ligand exchange between [WO2(C2O4)(OH)2]²⁻ and C2H2O4 in water (yielding [WO2(C2HO4)(C2O4)(OH)]²⁻ + H2O), ligand, in any protonation state: oxalate by ωB97M-V/SMD//B3LYP-D4 with 12 explicit outer waters plus a DLPNO-CCSD(T) correction found without them (remark: not checked against measurements, and ωB97M-V/SMD's mean absolute error on binding constants is 2.5 log units) → base-10 logarithm of the equilibrium constant at 25 °C 1.5
CoCl2(ads) → CoCl(ads) + Cl(ads) on Si-terminated CoSi2(111) at an Cl precoverage of 9.0 nm⁻², supercell area of 1.12 nm² by rev-vdW-DF2 (remark: this method missed its lab check on clean surfaces' barriers; the saddle has no imaginary mode on a rigid slab; the surface itself rearranges; the layer rearranges into a higher form than its reference, and a lower one may exist; may include a further rebuilding of the surface; any barrier to entering the layer is left out; the saddle is mainly another motion than the bond's breaking) → Ea,app (from the gas-phase reactant) -0.39 eV
α-Al2O3(0001) slab with a fluorinated surface holding 10.2 F per nm², ligand transfer F* + Zn(CH3)2 → CH3* + ZnF(CH3), which hands CH3 to a top Al atom (originally bonded to 2 O and 2 F), 1.37 nm² supercell by RPBE//r2SCAN+rVV10 (remark: r2SCAN+rVV10 missed its lab check on barriers; the starting site has a lower form) → intrinsic barrier from the adsorbed state 0.18 eV, transition-state energy vs. reactants at infinite separation 0.40 eV, ETS − E_products(ads) 0.04 eV
4H-silicon carbide, P_Si–Mg_Si center, 4H polytype, charge 0, spin 1/2, on the quasi-cubic site of Si and the quasi-cubic site of Si, about C1 symmetry, nucleus: Si with 4 C at 1.85 to 1.89 Å, 1.85 Å from the atom with the most spin by HSE06 (remark: the isotropic part lacks core polarization) → isotropic hyperfine constant a(²⁹Si) 29.2 MHz, ²⁹Si anisotropic hyperfine parameter b (with A∥ = a + 2b) 0.46 MHz
monoclinic HfO2 (P21/c), N on O's site next to Zr on Hf's site, charge +2, spin 1/2, on the O site with 3 Hf at a mean 2.08 Å, about C1 symmetry, nucleus: Hf with 6 O at 2.05 to 2.23 Å and 1 N at 2.24 Å, 2.24 Å from the atom with the most spin by DD-PBE0 on HSE06 geometries → atomic spin population (Voronoi partitioning) -0.004 electrons
aqueous [Fe(C2H3O2)(OH)(H2O)4], octahedral, quintet, ligand bound by 1 carboxyl O; ligand, in any protonation state: acetate by ωB97M-V/SMD//B3LYP-D4 with 12 explicit outer waters (remark: a structure keeps a stray imaginary mode) → combined IAO charge of all outer-sphere H2O molecules -0.13 e
orthorhombic nickel monosilicide (NiSi) (Pnma, #62), Pd randomly substituted for Ni, Ni-site fraction 24%, overall site fraction 12.0/100 by LDA on PBEsol geometries → density of states at the Fermi level 0.28 states/(eV atom)
bare rutile SnO2(110) slab, etch step CH2F2(g) → CH2F (on 1 O and 1 Sn) + F (on 1 Sn) (CH2F2 breaking its C-F bond), cell area 1.29 nm² by HSE06-D3(BJ)//r2SCAN+rVV10 (remark: sensitive to the slab's thickness) → calculated pre-reaction bandgap of the thin slab with surface states 2.39 eV, E_HOMO − E_vac of the slab before reaction -8.66 eV, E_LUMO − E_vac of the slab before reaction -6.28 eV, calculated thin-slab bandgap (transition state, surface states included) 2.44 eV, calculated band gap of the thin slab with adsorbed products, including surface states 2.44 eV
bare Rh(111), ordered monolayer of the phosphonic acid C18H39O3P (R-PO(OH)2 → RPO3* + H2, R = octadecyl), 4.02 molecules per nm², 1 per cell by rev-vdW-DF2 → number of gauche dihedrals in the tail chains 0 per cell, ⟨N_bonds⟩ (molecule–surface) 3 per molecule, mean molecule–substrate oxygen–rhodium bond distance 2.05 angstrom
an O vacancy near the interface of amorphous Al2O3 on amorphous SiO2, 0.9 Å into the amorphous SiO2 from interface 1, total charge 0, reaction: Si-Si + H2O → Si-OH + H-Si by HISS (remark: one path at one site in one model; an end point may not be fully relaxed; more than one step, with one saddle converged; not checked against measurements) → forward activation energy 2.15 eV
clean (-111)-oriented monoclinic ZrO2 surface, surface Zr atom (bonded to 6 O, and to Cl of the adsorbate; 1.3 Å below the adsorbate-free surface's top heavy atom; one of 3 alike) beside reacted SOCl2 (split into ClOS (on O and Zr) and Cl (on Zr)), adsorbed at a surface density of 0.75 × 10¹⁴ per cm² by PBEsol ΔSCF on r2SCAN+rVV10 geometries (remark: its lab check passed, but had no case like this; its calibration, in a metal, may not carry over; other products may be lower; less sure for a transition metal in a compound) → Zr 3d5/2 binding energy (referenced to the vacuum level of the adsorbate-free surface, calibrated to one measured line) 186.48 eV
6-cation-layer brookite TiO2(001) slab in vacuum, both surfaces with 1 × (2 Cl in place of one O) per 50 Å² cell each, indexed to a 9.2 Å × 5.4 Å × 5.1 Å cell by r2SCAN+rVV10 (remark: not checked against measurements; the k-mesh can miss a band edge) → ionisation energy (mean of both faces) 8.54 eV, electron affinity referenced to the mean vacuum level of the two surfaces 5.76 eV, calculated band gap Eg (counting any surface states) 2.78 eV
wurtzite ZnO (P63mc), Ir on Zn's site, charge +1, spin 1, about Cs symmetry, nucleus: Zn with 4 O at 1.96 to 1.97 Å, 3.43 Å from the atom with the most spin, mean of 2 alike by DD-PBE0 on HSE06 geometries (remark: the isotropic part lacks core polarization) → isotropic hyperfine coupling constant of ⁶⁷Zn 2.53 MHz, axial component (A∥ − A_iso)/2 of the ⁶⁷Zn hyperfine tensor 0.40 MHz
initially bare ZrN(100) with 2.4 N per nm² removed and 2 O put in place of each, removal of one surface atom as Zr(g), 0.84 nm² supercell by rev-vdW-DF2//r2SCAN+rVV10 (remark: not checked against measurements; a rebuilt layer, which a real surface needn't reach; an upper bound) → energy of removal at the most favourable site found, using surface ligands where any are needed 8.39 eV
tetragonal Nb4N3 (I4/mmm, #139), vacancy-mediated migration of germanium, substituting for Nb, as a complex with a vacant Nb site by RPBE on r2SCAN geometries (remark: not checked against measurements) → solute–vacancy binding energy (positive = attractive) 0.32 eV
Pt (Fm-3m), W on Pt's site at the 1/2⟨110⟩ 60° dislocation, Burgers vector 1/2⟨110⟩, line along ⟨110⟩, glide plane (111), one defect per 8.3 Å of line by PBEsol → W nearest-neighbour distance in bulk 2.73 angstrom, Lowdin charge of W, bulk 0.25 e
vapor-phase conversion of Sn(C2H5)Cl and Zn(C2H5)2 into Sn(C2H5)2 and Zn(C2H5)Cl by exchange of ligands by r2SCAN-D4//ωB97X-D3(BJ) (remark: not checked against measurements) → ΔHr(T = 298 K) 0.8 kJ mol⁻¹
rock-salt magnesium oxide, V_Mg–Na_Mg center, charge +1, spin 2, about C2v symmetry, nucleus: Mg with 6 O at 2.00 to 2.23 Å, 4.7 Å from the atom with the most spin, mean of 2 alike by HSE06 → ²⁵Mg quadrupolar coupling constant CQ 5.20 MHz, EFG asymmetry (Vxx − Vyy)/Vzz 0.20, atomic spin population (Voronoi partitioning) 0.006 electrons, s-projected spin magnetization within the atom's PAW sphere -0.002 electrons, integrated p spin density inside the atomic PAW sphere 0.001 electrons, Nd↑ − Nd↓ in the atom's PAW sphere 0.002 electrons
Ti solutes at the symmetric Σ11 (332)[1-10] tilt boundary in fcc Al, solute coverage of 0.89 nm⁻² by r2SCAN (remark: this method missed its lab check) → solute segregation energy from its most stable site in bulk Al to the most favourable segregation site (negative for exothermic segregation) -0.11 eV
clean RuAl(110) slab, C atom (in C14H17Ru; bonded to H and 2 C, and to 2 Ru of the surface) of reacted Ru(EtCp)2 (split into C14H17Ru (on Al and Ru) and H (on Ru)), adsorbed at a surface density of 1.00 × 10¹⁴ per cm² by PBEsol ΔSCF on r2SCAN+rVV10 geometries (remark: not checked against measurements; other products may be lower) → core-level C 1s binding-energy shift (relative to C bonded to H, 2 C and Ru in gaseous Ru(EtCp)2, the higher in binding energy of 2 such, after adding the adsorbate-free surface's work function) -0.39 eV
α-cristobalite SiO2 (101) slab, Si-H coverage 4.9 nm⁻², etch step (*O)3SiH + H2O(g) → (*O)2SiH(OH) + *OH (H2O breaking the Si-O back bond), cell area 1.63 nm² by transition-state theory on HSE06-D3(BJ)//r2SCAN+rVV10 with a CCSD(T) cluster correction (remark: r2SCAN+rVV10 missed its lab check on barriers) → log10 of the forward rate per vacant site (s⁻¹) from the gas at a reactant partial pressure of 1 Torr and 25 °C -21.7, log10 of the forward rate per vacant site (s⁻¹) from the gas at a reactant partial pressure of 1 Torr and 250 °C -11.4, log10 of the forward rate per vacant site (s⁻¹) from the gas at a reactant partial pressure of 1 Torr and 600 °C -5.9, log10(k/s⁻¹) for barrier crossing from the adsorbed state at 25 °C -14.9, log10(k/s⁻¹) for barrier crossing from the adsorbed state at 250 °C -3.7
HCOOH(a) → COOH(a) + H(a) on Ir(111) precovered with 1.9 hexafluoroacetylacetonato ligands/nm², 1.61 nm² cell, hfac: hexafluoroacetylacetonate by rev-vdW-DF2 (remark: not checked against measurements) → ΔE of reaction with adsorbates at infinite separation -0.53 eV
reaction 5 Al(CH3CH(CH2)CH3)3(g) + ScCp2Cl(g) → Al3Sc(s) + AlCp(g) + AlCl(g) + CpH(g) + 15 CH3C(CH2)CH3(g) + 7 H2(g) by CCSD(T) with measured sublimation enthalpies and rev-vdW-DF2's formation energy of the solid → reaction enthalpy at 298 K 13.38 eV
HfZrO4 (Pc), N on O's site next to Sr on Hf's site, polar orthorhombic phase, Hf and Zr in alternate (001) planes, charge +1, at a 3-fold site of O, C1 symmetry by r2SCAN → average distance between the defect N atom and 2 neighboring O atoms 1.466 angstrom, total magnetic moment (spin contribution) 0 μB
amorphous In-Ga-O with In:Ga = 2:1, O atom (bonded to 3 In and 1 Ga; 2.60 Å from the defect) at an O vacancy holding one H (charge +1; as H on metal; the missing O was bonded to 4 In; nearest metals In at 2.0 Å, In at 2.3 Å, In at 2.4 Å, In at 2.5 Å and In at 3.3 Å) by r2SCAN (remark: such values missed their lab check; a learned potential made the glass; includes a lasting rearrangement of the glass) → ¹⁷O quadrupolar coupling constant C_Q -2.62 MHz, electric-field-gradient (EFG) asymmetry η 0.89
amorphous InGaZnO4 generated with a cooling rate of 3 K/ps, Zn atom (neighbours O at 1.99, 2.00 and 2.13 Å; H at 1.65 Å; nearest metal Zn at 2.64 Å; 1.65 Å from the defect) at an O vacancy holding one H (charge -1; as H on metal; the missing O was bonded to 2 Ga and 2 Zn; nearest metals Ga at 1.6 Å, Zn at 1.7 Å, Zn at 2.0 Å, Ga at 2.5 Å and Zn at 3.4 Å) by r2SCAN (remark: not checked against measurements; a learned potential made the glass; it may ionize in a larger cell; metals trap two of the electrons, and in HSE06 such forms are almost never as stable as charge +1; without the cell's charged background, about 0.2 eV higher per unit of positive charge; with the core hole its sign may differ) → Zn 1s BE shift (initial state only) vs. mean Zn BE of the defect-free film 0.32 eV, ΔEB(Zn 1s, initial state) with respect to the same site in the defect-free cell 0.39 eV
bare Ru(0001) surface, band of the bend of CH bonded to two C and Ru (the 3rd highest in wavenumber of 7 such; 2 modes per cell) at the reacting site after the step RuCp2 → Ru(C5H5)* + C5H5*, 1.0 nm² surface cell by r2SCAN+rVV10 (remark: not checked against measurements; the product may have lower forms) → integrated IR absorption intensity per cell, polarised along the surface normal 0.0 km/mol
orthorhombic titanium disilicide (TiSi2) (Cmcm, #63), vacancy-mediated migration of tin, substituting for Si, with an Si vacancy partner, cell setting a < c < b by PBEsol on r2SCAN geometries (remark: not checked against measurements) → solute–vacancy binding energy (positive = attractive) 0.40 eV
In on Ta's site in amorphous Ru37Ta37N26, mean over sites by RPBE on r2SCAN geometries (remark: not checked against measurements; a learned potential made the glass; some hops differ from the host atom's; only 1 site gave a value; sites were chosen for an easy hop of the host's atom) → impurity–vacancy binding energy with a neighboring V_Ta (positive values mean attraction) 0.46 eV, Ea(vacancy hop) − Ea(Ta self-hop), from barrier difference minus vacancy binding -1.37 eV
hafnon (hafnium silicate), N_O–N_O center, charge -1, spin 1/2, about C1 symmetry, nucleus: Si with 3 O at 1.62 to 1.63 Å and 1 N at 1.70 Å, 1.7 Å from the atom with the most spin by r2SCAN on HSE06 geometries (remark: this charge is never the stable one; the isotropic part lacks core polarization) → isotropic hyperfine constant a(²⁹Si) 31.1 MHz, ²⁹Si anisotropic hyperfine parameter b (with A∥ = a + 2b) 0.96 MHz
alpha-silicon nitride, Gd_Si, Wyckoff position 6c, coordinated by 4 N at an average distance of 1.74 Å by r2SCAN with HSE06 band edges (remark: the carriers may be the host's own; a charge may not be stable; this method missed its lab check) → lowest value of q among the stable charge states -3 e
diamond(111), with one H on each top C atom, ordered monolayer of the alkyne C14H26 (C-H* + R-C≡CH → C-CH=CHR*, R = dodecyl), 5.21 molecules per nm², 2 per cell by rev-vdW-DF2 (remark: this kind of calculation missed its lab check; such changes were mostly too negative) → work function change upon coating (vacuum level shift, no band bending) -0.42 eV